formula & case & theory & remark & valence band maximum with respect to the top-surface vacuum level [eV] & energy of the conduction band bottom with the top-side vacuum level set to zero [eV] \\
\hline
a 5-layer stack of WSe2 in AbA BcB CbC AcA CbC stacking & sites lettered from the bottom, anions in capitals & DFT (LDA) & not checked against measurements & -5.085 & -4.120 \\